{"formula": "diamond cubic Si", "sg": "No. 227", "case": "Ag substitutional next to a H interstitial, charge +1, spin 1/2, about C1 symmetry, nucleus: H with 1 Si at 1.55 Å and 1 Ag at 1.77 Å, part of the defect, 2.97 Å from the atom with the most spin", "xc": "HSE", "¹H isotropic hyperfine coupling constant [MHz]": -9.61, "axial component b of the ¹H hyperfine tensor (with A∥ = a + 2b) [MHz]": 2.72, "N↑ − N↓ in the atom's Voronoi cell [electrons]": 0.026, "local s-channel spin population (PAW-sphere projection) [electrons]": -0.002, "p-projected spin magnetization within the atom's PAW sphere [electrons]": 0.001}
{"formula": "wurtzite GaN", "sg": "P63mc", "case": "vacancy of N next to interstitial H, charge +1, spin 1/2, about Cs symmetry, nucleus: H with 2 Ga at 1.79 Å, part of the defect, 2.5 Å from the atom with the most spin", "xc": "r2SCAN on HSE06 geometries", "remark": "this charge is never the stable one", "¹H isotropic hyperfine coupling constant [MHz]": 127, "axial component b of the ¹H hyperfine tensor (with A∥ = a + 2b) [MHz]": 6.23, "N↑ − N↓ in the atom's Voronoi cell [electrons]": 0.152}
{"formula": "c-In2O3", "case": "H interstitial next to an O self-interstitial, charge 0, spin 1/2, about C1 symmetry, nucleus: H with 1 O at 0.98 Å, part of the defect, 3.44 Å from the atom with the most spin", "xc": "HSE", "remark": "this charge is never the stable one", "¹H isotropic hyperfine coupling constant [MHz]": 0.72, "axial component b of the ¹H hyperfine tensor (with A∥ = a + 2b) [MHz]": 1.75, "N↑ − N↓ in the atom's Voronoi cell [electrons]": 0.001}
{"formula": "monoclinic ZrO2", "sg": "No. 14", "case": "F replacing O next to a H interstitial, charge +1, spin 1/2, on the O site with 3 Zr at a mean 2.09 Å, about C1 symmetry, nucleus: H with 1 O at 0.97 Å and 1 Zr at 2.48 Å, part of the defect, 2.58 Å from the atom with the most spin", "xc": "r2SCAN on HSE06 geometries", "remark": "this charge is never the stable one", "¹H isotropic hyperfine coupling constant [MHz]": 27.2, "axial component b of the ¹H hyperfine tensor (with A∥ = a + 2b) [MHz]": 2.09, "N↑ − N↓ in the atom's Voronoi cell [electrons]": 0.014}